Computed values

perovskite CaTiO3 with 2 Nd for Ca and 2 Al for Ti in 8 formula units, one quasi-random cell, stress-free, space group Pm, pseudocubic axes a ≤ b ≤ c / DFT-PBEsol (remark: the same calculation in PBEsol on the r2SCAN+rVV10 structure missed its lab check) / ε_∞,aa 5.70 / ion-clamped dielectric constant along b 5.60 / optical permittivity ε_∞ along c 5.66